First-principles data

compound	space group	case	theory	remark	result
sodium metathioborate (NaBS2)	R-3c	missing S atom, Wyckoff site 18e at 0.24, 0, 0.25, growth conditions giving the lowest defect formation energy	r²SCAN with HSE06 band edges	further charges may be stable	formation energy (charge +2, Fermi level at VBM) 0.89 eV; formation energy (charge +1, Fermi level at VBM) 1.17 eV; formation energy (charge 0, Fermi level at VBM) 3.03 eV; formation energy (charge -1, Fermi level at VBM) 6.36 eV
HfO2	Pca21	Al on Hf's site	DFT (r2SCAN)	-	trap level E_t − E_v (-1/0) 0.35 eV
wolframite-type MgWO4	P2/c	(110) surface, ending in 2 O over MgW, from the bulk band edges	DFT (r2SCAN)	-	valence band maximum below the vacuum level 7.68 eV
zinc hexafluorostannate (ZnSnF6)	R-3	native Zn interstitial, at the defect's most favorable μ limit	r²SCAN with HSE06 band edges	further charges may be stable	formation energy (charge +2, Fermi level at VBM) -7.29 eV; formation energy (charge +1, Fermi level at VBM) -2.41 eV; formation energy (charge 0, Fermi level at VBM) 2.27 eV
ordered Sr0.5Ca0.5O (001)	I4_1/amd	O-terminated, with SrCa beneath	DFT (r2SCAN)	-	surface relaxation Δz of the outer O atoms (relative to the slab center, outward positive) -0.10 Å
Ge4Y5	Cmce	neutral missing Y atom, 4a site (0, 0, 0), Y-rich conditions	DFT (r2SCAN)	-	formation enthalpy 2.71 eV
monocalcium aluminate (CaAl2O4)	P2_1/m	neutral missing Ca atom, calcium-rich environment	DFT (r2SCAN)	-	formation energy of the unrelaxed defect 11.23 eV
At5Br3K8	R-3m	native K interstitial, at the defect's most favorable μ limit	r²SCAN+rVV10 with HSE06 band edges	further charges may be stable	formation energy (charge +1, Fermi level at VBM) -2.15 eV; formation energy (charge -1, Fermi level at VBM) 6.32 eV